DFT results

HSE06 on r2SCAN geometries predicts that an O atom (bonded to 1 In and 3 Zn at 1.95 to 2.15 Å) in amorphous InZnO_x (In/Zn = 1/3) (non-defective cell, melt-quench realization 2) (remark: such values missed their lab check; a learned potential made the glass) has a quadrupole coupling C_Q of ¹⁷O of 2.98 MHz.